DFT results

bare Rh(111) surface, band of the rock of CH3 bonded to N (the highest in wavenumber of 3 such; one mode per cell) at the reacting site before the step NMe2* + H* → HNMe2 (earlier: HNMe2 dissociates at a bond to H), cell covering 1.0 square nanometres / rev-vdW-DF2 (remark: such values missed their lab check in r2SCAN+rVV10) / harmonic wavenumber: 1163 cm-1